| compound | space group | system | functional | remark | result |
|---|---|---|---|---|---|
| orthorhombic barium orthosilicate | Pnma, orthorhombic | indium-for-silicon substitution, 1 out of 4 | GGA-PBEsol | - | substitution energy 8.25 eV |
| CoNiAg₁₄ | Cmmm, orthorhombic | - | PET-OMat-S (machine-learned potential) | - | transverse speed of sound in a polycrystal 1.616 km/s; elastic Debye temperature 211.2 K |
| Na2MnSnBr6 | R3 | - | PBEsol+DMFT | - | largest lasting moment of a d shell in the paramagnet 4.868 μB; largest instantaneous moment of a d shell 4.881 μB |
| KAs₄O₆Br | P6/mmm, hexagonal | neutral copper interstitial, supercell of 36 atoms | r²SCAN | - | calculated widest gap near the Fermi level 2.276 eV; calculated gap between filled and empty levels 0.000 eV |
| Ir₂CoAl₄ | R-3m, rhombohedral | - | r2SCAN+rVV10 | - | density of states within about 0.4 eV of the Fermi level 0.497 states/eV per atom |
| Sc8Ge3BiTe4 | R-3m | Al substituting for Ge, 1 in 6 | PET-OMAD-S (machine-learned potential) | - | substitution energy 2.26 eV |
| Mg₂TeS | Cm, monoclinic | - | r²SCAN | - | elastic Debye temperature 250.6 K |
| Zn₂PAs₃ | Cmc2₁, orthorhombic | - | HSE | doubtful: it includes the strain energy of another functional's geometry | formation energy -0.15 eV/atom |
| Hf₂TaGe₂ | P4/mbm, tetragonal | (101) facet, d_slab = 9.8 Å | GAM | - | density of states within about 0.2 eV of the Fermi level 0.587 states/eV per atom |
| TiPt2Cu | P4/mmm | (110) surface, 9.1 Å film | GGA-PBEsol | - | surface energy 1.60 J/m2 |
| LaAuZnAs₂ | P3m1, trigonal | gallium-for-zinc substitution, 1 out of 9 | HSE | - | density of states within about 0.4 eV of the Fermi level 0.106 states/eV per atom |
| Ni₅GeAs | P4/mmm, tetragonal | neutral vacancy on the germanium sublattice, supercell of 28 atoms | r²SCAN | doubtful: the average over energy may be far from the value at the Fermi level itself, and can even change the other way | density of states within about 0.4 eV of the Fermi level 0.537 states/eV per atom |